Computed values

| Crystal | Space group | Theory | Volume [Å³ per atom] |
|---|---|---|---|
| TiNb2Rh3 | P4/mmm | SevenNet-l3i5 (machine-learned potential) | 15.7 |